Task: estimate the r2SCAN meta-GGA result for an extra B atom in amorphous Ta36Si14N50 (mean over cells, without zero-point energy) (remark: not checked against measurements; the glass itself settled at a site, which makes this unsure; the glass itself settled at a saddle, which makes this unsure; a most stable site has a host atom moved to another place, and a lower one may have been missed; for H in metallic glasses such barriers are mostly above the measured ones; a learned potential made the glass).
Answer: activation energy of the diffusion coefficient 2.76 eV